First-principles data

r2SCAN predicts that Fe on the Mo site in C1 Ga2 Mo2 (space group P63/mmc, no. 194) (1 in every 16 substituted) has a density of states within about 0.4 eV of the Fermi level of 0.391 states/eV per atom, a spin polarisation near the Fermi level of -5.09 %, a net spin moment of the cell of 2.272 μB and a largest spin moment on one atom of 2.500 μB.

PBEsol predicts that neutral antisite Si on the Ge sublattice in Ge1 Ni5 Si1 (space group P4/mmm, no. 123) (cell size N_atoms = 28) has a density of states within about 0.4 eV of the Fermi level of 0.461 states/eV per atom.